When the band of the symmetric C-H stretch of CH3 bonded to C (mixed with the antisymmetric C-H stretch of CH3 bonded to N; one mode per cell) at the reacting site after the step O-H* + O-Hf(NEtMe)3* → (O)2Hf(NEtMe)2* + HNEtMe (earlier: Hf(NEtMe)4 binds at O-H and loses NEtMe as HNEtMe) on amorphous SiO2 slab bearing 4.1 OH per square nanometer of surface (1.5 nm² cell) is calculated with rev-vdW-DF2 (remark: such values missed their lab check in r2SCAN+rVV10; one small patch, and a learned potential made the glass; the product may have lower forms), the harmonic wavenumber is 2939 cm-1.

We ran DFT-PBEsol on the band of the bend of SiH bonded to two Cl and Si (the lower in wavenumber of 2 such; one mode per cell) at the reacting site after the step SiH2Cl2(g) → SiHCl2* + H* (at the two atoms of one dimer (bare Si and bare Si)) on bare Si(001)-2×1 (2.4 nm² cell) (remark: the product may have lower forms) and found that its harmonic wavenumber is 705 cm-1.

We ran rev-vdW-DF2 on the band of the O-H stretch of hydrogen-bonded OH bonded to two Al (the higher in wavenumber of 2 such; one mode per cell) at the reacting site after the step O-H* + Hf(MeCp)2Me(OMe) → O-Hf(MeCp)2(OMe)* + CH4 on hydroxyl-covered (0001) face of alpha-Al2O3 with 15.3 bridged OH groups/nm² (1.4 nm² cell) (remark: such values missed their lab check in r2SCAN+rVV10; the product may have lower forms) and found that its harmonic wavenumber is 3555 cm-1.

When the band of the O-H stretch of weakly hydrogen-bonded OH bonded to two Hf (one mode per cell) at the reacting site after the step O-H* + HfI4 → O-HfI3* + HI on OH-covered monoclinic HfO2(-111) (2.3 terminal OH nm⁻², 2.3 bridging OH nm⁻²) (1.3 nm² cell) is calculated with r²SCAN+rVV10 (remark: such values missed their lab check in r2SCAN+rVV10; the product may have lower forms), the harmonic wavenumber is 3609 cm-1 and the harmonic wavenumber with D in place of H is 2625 cm-1.